Simulation summary

| formula | system | functional | result |
|---|---|---|---|
| [Au(C2H7NO)2(H2O)]³⁺ complex in water | square planar, singlet, ligand bound by 1 alcohol OH and 2 amine N, protonated at alcohol O and coordinated alcohol O; ligand, in any protonation state: ethanolamine | ωB97M-V/SMD//B3LYP-D4 with no outer waters | q_IAO(Au) 1.43 e; mean intrinsic atomic orbital charge per ethanolamine ligand 0.71 e; IAO charge on the water ligand 0.15 e; IAO charge on the most positive H 0.466 e |
| [Au(C3H4N2)2(H2O)2]³⁺ complex in water | square planar, singlet, ligand bound by 2 ring N, protonated at ring N ×2; ligand, in any protonation state: pyrazole | ωB97M-V/SMD//B3LYP-D4 with no outer waters | q_IAO(Au) 1.51 e; mean intrinsic atomic orbital charge per pyrazole ligand 0.47 e; ⟨q_IAO⟩ of the H₂O ligands 0.28 e; IAO charge on the most positive H 0.476 e |